Computed values

| Crystal | Space group | System | Functional | Remark | Result |
|---|---|---|---|---|---|
| BH2Cl(a) → BH2(a) + Cl(a) on the Rh(100) facet | - | - | RPBE//rev-vdW-DF2 | - | activation barrier from the adsorbed reactant 0.03 eV; energy of the transition state relative to the gas-phase reactant -1.26 eV |
| bare Ru(0001) slab | - | Ti atom (bonded to 4 F, and to Ru of the surface) of intact adsorbed TiF4, adsorbate coverage of 0.99 per nm² | r²SCAN ΔSCF on r²SCAN+rVV10 geometries | its lab check passed, but had no case like this; its calibration, in a metal, may not carry over; less sure for a transition metal in a compound | core-level Ti 2p3/2 binding energy (from the Fermi level, calibrated to one measured line) 455.82 eV |
| reactant complex of the gas-phase protolysis Ir(acac)(cod) + CH3CH(CH3)OH → Ir(CH3CH(CH3)O)(cod) + Hacac | - | singlet; Hacac: acetylacetone (enol), acac: acetylacetonate, cod: 1,5-cyclooctadiene | ωB97X-D3(BJ) | - | H-O distance (bond that the reaction forms) 2.01 Å; H-O Mayer bond order (bond that the reaction forms) 0.03 |
| regular Si-Si bond near the SiO2/Si(001) interface (model 2) | - | 1.9 Å into the Si from interface 1, total charge 0, reaction: Si-Si + NH3 → Si-NH2 + H-Si | RPBE | one path at one site in one model; an end point may not be fully relaxed; not checked against measurements | energy of the final state relative to the neutral site alone and NH3 in the gas 0.88 eV |
| Si-C bond scission in Si(OH)2F-CH3 (low-k SiCOH cluster model) by aqueous F⁻ in the presence of NH4⁺ | - | 3 additional explicit water molecules, 1 M preassociated etchant, associative pathway | ωB97M-V/C-PCM//B3LYP-D4 | this method missed its lab check | Gibbs energy barrier at 25 °C (largest rise from the reactants or any minimum reached first) 165.4 kJ/mol; log10 of the Eyring rate per bond in s⁻¹ (25 °C, 1 mol/L of preassociated etchant) -16.2 |
| an adlayer of atomic H on Al/Cu-terminated η2-CuAl(001) (axes b < c < a) | - | 1.23 nm² cell | optB88-vdW//rev-vdW-DF2 | not checked against measurements; the surface itself rearranges | mean formation energy per adsorbate (12.2 per nm², against H2(g)) -0.02 eV; mean formation energy per adsorbate (14.6 per nm², against H2(g)) -0.03 eV; mean formation energy per adsorbate (16.2 per nm², against H2(g)) -0.01 eV; mean formation energy per adsorbate (20.3 per nm², against H2(g)) 0.04 eV |
| HfZrO4 (hafnium zirconium oxide) | Cmmm | point defect Pt_i | r²SCAN with HSE06 band edges | a further charge may be stable; a lower state may be missing; the carriers may be the host's own; a charge may not be stable | lowest stable charge -4 e |
| α-AlF3(01-12) with a single AlF3 ad-unit | - | reaction Al(CF3COO)2* + F* → AlF(CF3COO)2(g) at the added Al atom (originally bonded to 5 F), 1.92 nm² slab cell | RPBE//r²SCAN+rVV10 | not checked against measurements | desorption energy of the etch product 1.68 eV |
| non-crystalline In–Ga–Zn oxide with [In]:[Ga]:[Zn] = 1:4:1 | - | O atom (bonded to 1 In and 2 Ga; 2.82 Å from the defect) at an O vacancy holding one H (charge -1; as H on metal; the missing O was bonded to 3 Ga; nearest metals Ga at 1.5 Å, Ga at 2.1 Å, Ga at 2.4 Å, Ga at 3.7 Å and Ga at 3.8 Å) | LAK on r²SCAN geometries | such values missed their lab check; a learned potential made the glass; metals trap two of the electrons, and in HSE06 such forms are almost never as stable as charge +1 | quadrupole coupling C_Q of ¹⁷O 4.88 MHz |
| α-quartz SiO2 | P3_221 | Mg_Si-N_O associate, most stable configuration of each charge state | DFT (r2SCAN) | depends on the cell's size; not checked against measurements | pressure coefficient of the transition level's height above the valence band (+2/+1) -103 meV/GPa; pressure coefficient of the transition level's depth below the conduction band (+2/+1) 196 meV/GPa |
| 3C-SiC | F-43m | P on Si's site next to a vacancy of C, 3C polytype, charge 0, spin 1/2, about Cs symmetry, nucleus: C with 4 Si at 1.88 to 1.91 Å, 4.79 Å from the atom with the most spin, mean of 2 alike | r²SCAN on HSE06 geometries | - | net spin on the atom (in its Voronoi cell) 0.034 electrons |
| amorphous oxide of In and Zn in the atomic ratio 5:1 | - | O atom (bonded to 2 In and 2 Zn at 1.97 to 2.16 Å), pristine structure from quench run 4 | DFT (r2SCAN) | such values missed their lab check; a learned potential made the glass | quadrupole coupling C_Q of ¹⁷O -1.43 MHz; field-gradient asymmetry η 0.50 |
| gaseous TiCl2(OH) | - | name: dichloro(hydroxo)titanium | binary-encounter-Bethe (BEB) theory on Hartree-Fock orbitals with an ωB97M-V threshold | not checked against measurements | total electron-impact ionization cross section at 10 eV 0.0540 Å²; total electron-impact ionization cross section at 12 eV 0.163 Å²; total electron-impact ionization cross section at 15 eV 1.27 Å²; total electron-impact ionization cross section at 20 eV 3.94 Å²; total electron-impact ionization cross section at 30 eV 7.44 Å² |
| interstitial F at the coincidence interface of Si-terminated NiSi2(111) with O-terminated α-quartz SiO2(0001) | - | most stable interstitial site that displaces no host atom, one solute atom per 0.88 nm², matched at 7:4 surface cells, rotated by 19.1°, SiO2 strained by 2.4% and 2.4% | DFT (r2SCAN) | not checked against measurements; an idealized interface, with no sites tried inside the SiO2; the partner has distorted | segregation energy from an interstitial site in bulk NiSi2 (negative if bound) -4.04 eV |
| monoclinic HfO2 | - | Sc_Hf-Sn_Hf associate, charge 0, spin 1/2, about C1 symmetry, nucleus: O with 3 Hf at 2.03 to 2.16 Å, 2.78 Å from the atom with the most spin | DD-PBE0 on HSE06 geometries | - | isotropic ¹⁷O hyperfine coupling a -7.50 MHz; axial ¹⁷O hyperfine coupling b (A∥ = a + 2b) -8.94 MHz; quadrupole coupling eQVzz/h of ¹⁷O -1.20 MHz; net spin on the atom (in its Voronoi cell) 0.051 electrons |
| substitutionally Cd-doped Σ9 (221)[1-10] symmetric tilt boundary in fcc Al | - | one Cd atom per 0.48 nm² of GB area, tension normal to the GB at 0 K, lateral lattice parameters fixed, 80-site bicrystal, minimum width 5.6 Å, GB spacing 14 Å | RPBE | not checked against measurements; a rearranged structure's, as its atoms slid first; usually a few % past an instability | ideal tensile strength (the highest normal stress) 6.2 GPa |
| otherwise H-saturated Si(001)(2×1) | - | reaction P(SiH3)3(g) → P(SiH3)2* + SiH3* (dissociative adsorption) at neighbouring atoms of two dimers in one row (bare Si and bare Si), in-plane supercell area 2.36 nm² | r²SCAN+rVV10 | - | length of the new P-Si bond in the product 2.28 Å; length of the new Si-Si bond in the product 2.34 Å |
| non-crystalline In–Ga–Zn oxide with [In]:[Ga]:[Zn] = 1:3:6 | - | O atom (neighbours Ga at 1.82 Å (which has 4 O), Ga at 1.84 Å (4 O), Zn at 1.97 Å (4 O)), pristine structure from quench run 6 | r²SCAN ΔSCF | not checked against measurements; a learned potential made the glass | core-level O 1s binding-energy shift (relative to its element's mean in the defect-free film) 0.69 eV |
| gaseous GaClBr2 | - | name: dibromochlorogallium | binary-encounter-Bethe (BEB) theory on G0W0 levels//ωB97X-D3(BJ) | not checked against measurements | total electron-impact ionization cross section at 12 eV 0.270 Å²; total electron-impact ionization cross section at 15 eV 2.47 Å²; total electron-impact ionization cross section at 20 eV 6.10 Å²; total electron-impact ionization cross section at 30 eV 10.4 Å²; total electron-impact ionization cross section at 50 eV 13.5 Å²; total electron-impact ionization cross section at 70 eV 13.9 Å² |
| dissociation of adsorbed Co(CO)3(NO) into adsorbed Co(CO)3 and NO on mixed Al/Co-terminated CoAl(110) precovered with 14.3 aluminum atoms per nm² | - | slab cell with a surface area of 0.91 nm² | rev-vdW-DF2 | this method missed its lab check on clean surfaces' barriers; the surface itself rearranges; the layer rearranges into a lower form than its reference; an adsorbed state may be short-lived; only an estimate, as no saddle converged | activation barrier from the adsorbed reactant 0.38 eV |
| Mo(C4H4O6)(H2O)3⁺ (aq) | - | octahedral, quartet, ligand bound by 1 alcohol OH and 2 carboxyl O, protonated at alcohol O and coordinated alcohol O; ligand, in any protonation state: L-tartrate | ωB97M-V/SMD//B3LYP-D4 with no outer waters | - | intrinsic atomic orbital charge on Mo 1.52 e; intrinsic atomic orbital charge on the L-tartrate ligand -1.14 e; mean intrinsic atomic orbital charge per water ligand 0.21 e; intrinsic atomic orbital charge on the most positive H 0.450 e; spin population on Mo 2.85 |
| gaseous PH3 | - | name: phosphine | binary-encounter-Bethe (BEB) theory on G0W0 levels//ωB97X-D3(BJ) | not checked against measurements | total electron-impact ionization cross section at 100 eV 4.65 Å²; total electron-impact ionization cross section at 200 eV 3.42 Å²; total electron-impact ionization cross section at 500 eV 1.89 Å²; total electron-impact ionization cross section at 1000 eV 1.12 Å² |
| GeTe | R3m | polar rhombohedral structure, in compression along [2-1-10], other stresses relaxed | DFT (r2SCAN) | past the first instability in r2SCAN | distance between the Ge-Te neighbours that the load stretches most (at 14% compressive strain) 3.691 Å; distance between the Ge-Te neighbours that the load stretches most (at 16% compressive strain) 3.723 Å; distance between the Ge-Te neighbours that the load stretches most (at 18% compressive strain) 3.746 Å; distance between the Ge-Te neighbours that the load stretches most (at 19% compressive strain) 3.747 Å; distance between the Ge-Te neighbours that the load stretches most (at 19.5% compressive strain) 3.731 Å; distance between the Ge-Te neighbours that the load stretches most (at 20% compressive strain) 3.676 Å |
| bare, unpassivated (10-10) AlN | - | C atom (in C2H6N; bonded to 3 H and N; C-N 1.45 Å) of reacted HfCp(NMe2)3 (split into C9H17HfN2 (on Al and N) and C2H6N (on Al)), adsorbate coverage of 0.59 per nm² | PBEsol ΔSCF on r²SCAN+rVV10 geometries | not checked against measurements; other products may be lower | core-level C 1s binding-energy shift (relative to C bonded to 3 H and N in gaseous HfCp(NMe2)3) -0.80 eV |